Task: estimate the HSE06-D3(BJ)//r2SCAN+rVV10 result for trichloro(cyclopentadienyl)hafnium adsorbed on a full inhibitor layer of aniline (bound by aniline + OH* → C6H6N* + H2O; 4.2 per nm²), less one molecule per cell, on amorphous HfO2 with 6.7 OH per nm² (1.19 nm² cell) (remark: not checked against measurements; one patch of a glass that a learned potential made).
Answer: E<sub>ads</sub> of the molecule (negative = bound) -0.93 eV

Task: estimate the optB88-vdW//r2SCAN+rVV10 result for H2 adsorbed on a full inhibitor layer of butyltrihydroxysilane (bound by Si(nBu)(OH)3 → SiC4H11O3* + ½ H2; 5.6 per nm²) on bare TiN(100) slab (in-plane cell area 1.78 nm²) (remark: r2SCAN+rVV10 missed its lab check on layers' densities and losses).
Answer: E<sub>ads</sub> of the molecule (negative = bound) -0.07 eV